| Compound | Symmetry | System | Method | Result |
|---|---|---|---|---|
| Ga2Al3P4As | Imm2 | +1.2% biaxial strain in the (010) plane | SevenNet-0 (machine-learned potential) | E(ε) − E(0) 2.515 meV per atom; half-trace of the in-plane stress tensor (compression negative) 1.579 GPa |
| Al7P4Sb3 | R3 | - | SevenNet-l3i5 (machine-learned potential) | volume per atom 25 Å³ per atom |
| Hf2RuPd | Fm-3m | - | HSE06 hybrid DFT | bulk modulus K 181 GPa |
| Ga2CS | I-42d | - | DFT-LDA | formation energy from the elements -0.3 eV/atom |